Simulation summary

Crystal, Space group, Case, Theory, Remark, Result
spinel iron orthogermanate, -, -, r²SCAN+U, -, fully quasiharmonic direction-averaged coefficient of linear thermal expansion at room temperature (r²SCAN+U) 6.7 ppm/K; degree of cancellation of the positive thermal expansivity contribution by negative-γ phonon modes at room temperature (Hubbard-corrected r2SCAN) 1 %
(0001) Bi2AsS surface, R-3m, -, r²SCAN+rVV10, -, surface energy 0.30 J/m²
(001) Ti2Nb3Mo4 surface, I4/mmm, -, r2SCAN, -, surface energy 2.33 J/m²
Ti4CoPd, P4/mmm, -, r²SCAN+rVV10, -, D_calc 6.58 g cm⁻³; signed distance to the hull of all other phases (positive above) 10 meV per atom; atomisation energy per atom 5.21 eV/atom; electronic DOS g(E_F) 0.64 per eV per atom
(112) LaCoAsH surface, P4/nmm, -, r2SCAN, -, surface energy 1.04 J/m²
(131) MnFe2Ga3 surface, Cmmm, -, r2SCAN, "on (131), C next to Fe, O to Ga and Mn", DFT-r2SCAN energy of side-by-side CO2 dissociation products -0.66 eV
(011) calcium selenogallate surface, Fddd, -, r2SCAN, -, surface energy 0.39 J/m²
PdAl3, P2_1/m, -, r2SCAN, -, elastic shear modulus 40 GPa; elastic modulus 108 GPa
ThRhIn, P-62m, -, r2SCAN, -, formation energy from the elements -0.86 eV/atom
Ti16C5N3, R-3m, -, r2SCAN, -, elastic shear modulus 60 GPa; elastic modulus 158 GPa
SrPdCu, Imma, "neutral Pd vacancy, Pd-rich", r2SCAN, -, defect formation enthalpy ΔH_f 2.10 eV
(10-10) Sc2Pd3Ga surface, P-3m1, -, r2SCAN, -, workfunction 3.88 eV
Cd4Te2SeS, I-4, -, HSE06, -, calculated energy gap 1.55 eV
ordered Sn0.75Ge0.25, P-4m2, -, r²SCAN+rVV10, -, elongation of the crystal's equilibrium form 1; equilibrium crystal shape (ECS) flatness 1; area fraction of the dominant facet family in the Wulff shape 22 %; area-averaged γ of the equilibrium crystal shape (ECS) 0.82 J/m²; energy of formation of a 5 nm nanocrystal 0.237 eV/atom; degree of sphericity of the equilibrium crystal habit 0.98
(021) lead hexafluorozirconate surface, C2/m, -, r2SCAN, -, IP 8.46 eV
Sr16Sc15InO40, Cm, -, r2SCAN, -, formation energy from the elements -3.36 eV/atom
Cu16Ga15BTe16S16, P1, -, r²SCANh, -, calculated electronic band gap E_g with SOC included 1.59 eV; D_calc 5.40 g cm⁻³; signed distance to the hull of all other phases (positive above) 52 meV per atom
orthorhombic LaInO3, Pnma, interstitial Ca, r2SCAN, -, total magnetic moment of the cell with one extra Ca atom relative to the pristine cell 0.00 μB
Ca3Y4S8, R-3m, -, r2SCAN, -, mean atomic volume 23.3 Å^3/atom
B11 ZrAg, P4/nmm, -, r2SCAN, -, area fraction of {001} facets in the Wulff shape 17.5 %
Co2ZnGe, Fm-3m, -, "r²SCAN, from the Fermi surface", -, average unscreened plasma frequency 4.64 eV
Y4HfIr5, P4/mmm, -, r2SCAN, -, calculated energy gap 0.00 eV
thallium metavanadate, Pbcm, -, HSE06, -, calculated energy gap 4.03 eV
Cu2GeTeSe2, Imm2, -, r²SCAN+rVV10, -, mean atomic volume 22.8 Å^3/atom